Calculated properties

[LDA] Ti-alloyed polar Pca2₁ ZrO2 with Ti on 6.25% of cation sites, (111) growth plane, +3% biaxial strain, disorder represented by a single quasi-random Zr30Ti2O64 supercell (remark: not checked against measurements; the polar phase is strongly distorted): cell parameter a = 5.276 angstrom, b-axis length = 5.056 angstrom, c-axis lattice constant = 5.053 angstrom
[B3LYP-D4/C-PCM] aqueous cleavage of the Ge-Ge bond of Ge(GeH3)(OH)2-GeH3 (a cluster model of germanium) by HF with H3O⁺, 1 M pre-complexed etchant, +3 explicit H2O, associative route (remark: this method missed its lab check; ωB97M-V's barriers for Ge and SiGe are far above those from measured etch rates): Gibbs energy change at 25 °C on going from the structure at the foot of the ωB97M-V barrier to the one at its top = 152.2 kJ mol⁻¹
[optB88-vdW//rev-vdW-DF2] HfSi (Pnma), (111) surface, outer planes as cut: Si/Hf/Hf/Si at depths of 0.0/0.3/0.6/0.9 Å, axes: 6.9 × 3.8 × 5.2 Å (remark: not checked against measurements): electron work function = 4.29 eV
[ωB97M-V//r²SCAN+rVV10] CH4 adsorbed on bare GaAs(110), coverage 0.74 per nm², intact (remark: the same calculation in r2SCAN+rVV10 missed its lab check): electronic adsorption energy ΔE_ads, exothermic negative = -0.22 eV
[r2SCAN] a-In–Ga–Zn–O with cation ratio In:Ga:Zn = 2:1:1, In atom (bonded to 5 O and 1 H; to 6 O without the defect; 2.09 Å from the defect) at interstitial H (charge -1; as H on metal; nearest metals Zn at 1.6 Å, In at 2.1 Å, Ga at 2.7 Å, Zn at 2.8 Å and In at 3.2 Å) (remark: such values missed their lab check, which had only other elements; a learned potential made the glass; usually not the lowest form at this charge; the sign means little, as η is near 1): QCC C_Q for In-115 = -210 MHz, η (EFG) = 0.90
[HISS] low quartz (silicon dioxide), V_Si, spin magnetic moments of 1 and 0 μB in charge states -3 and -4, respectively, metastable in charge state -3 (remark: an unsure charge correction; from an extrapolated curve; such values missed their lab check): Franck–Condon relaxation energy in charge state -3 after a vertical transition from charge state -4 = 1.36 eV, Huang–Rhys S of the final charge state -3 after a vertical transition at the geometry of charge state -4 = 27
[HSE06 on r²SCAN geometries] In-Ga-O in the amorphous phase (In:Ga at. ratio 1:2), O atom (bonded to 1 In and 2 Ga at 1.80 to 2.09 Å), pristine, quenched model 1 (remark: such values missed their lab check; a learned potential made the glass): NQCC C_Q for ¹⁷O = 5.95 MHz
[ωB97X-D3(BJ)] the gas-phase silylation ZrCl4 + SiH2Cl2 → Zr(SiHCl2)Cl3 + HCl: R_Zr–Cl (reacting bond in reactant 1) = 2.31 angstrom, MBO of the reacting Zr–Cl bond in reactant 1 = 1.12, Hirshfeld charge of Zr in the first reactant = 0.63 e, length of the reacting H–Si bond in the second reactant = 1.47 angstrom, second-reactant Mayer bond order for the H–Si bond that undergoes reaction = 0.94
[PBEsol + Boltzmann transport with electron-phonon scattering] TaGa3 (I4/mmm, No. 139) (remark: the same calculation in r2SCAN missed its lab check on Hall coefficients for a constant mean free path): ordinary RH (B ∥ a, B → 0, 295 K) = -15.5 ×10⁻¹⁰ m³/C, ordinary Hall coefficient R0 in the low-field limit (T = 295 K, H ∥ c, negative for electrons) = 46.9 ×10⁻¹⁰ m³/C, ordinary ⟨RH⟩ (295 K, B → 0, orientation average) = 5.28 ×10⁻¹⁰ m³/C, phonon-limited Hall mobility at 295 K from direction-averaged transport coefficients = 19 cm²/Vs
[LAK + Boltzmann transport with a constant mean free path] LuIrSn (P-62m, No. 189), geometry optimized at the r²SCAN level (remark: not checked against measurements): transverse orbital magnetoresistance Δρ/ρ at Bλ = 100 T nm (averaged over three axes) = 1.6 %, transverse orbital magnetoresistance Δρ/ρ at Bλ = 1000 T nm (averaged over three axes) = 35 %, orbital contribution to the longitudinal magnetoresistance at Bλ = 100 T nm, averaged over x, y and z = 0.76 %, orbital contribution to the longitudinal magnetoresistance at Bλ = 1000 T nm, averaged over x, y and z = 14 %
[r2SCAN] amorphous InGaZnO4 cooled from the melt at 3 K/ps, 11 O atoms (those within 4 Å of the defect) at an O vacancy (charge 0; the missing O was bonded to 2 In and 1 Ga; nearest metals Ga at 1.5 Å, In at 1.8 Å, In at 2.4 Å, Zn at 3.2 Å and Zn at 3.2 Å) (remark: not checked against measurements; a learned potential made the glass): mean O 1s ΔBE (initial state, same atoms, defective minus defect-free) = -0.01 eV
[transition-state theory with Eckart tunneling on r²SCAN-D4//ωB97X-D3(BJ)] the gas-phase silylation Al(CH3)3 + SiH4 → Al(SiH3)(CH3)2 + CH4 (remark: not checked against measurements): log10 k_HPL at 100 °C (k in cm³/molecule/s) = -26.9, log10 k_HPL at 200 °C (k in cm³/molecule/s) = -23.9, log10 k_HPL at 300 °C (k in cm³/molecule/s) = -21.9, log10 k_HPL at 400 °C (k in cm³/molecule/s) = -20.5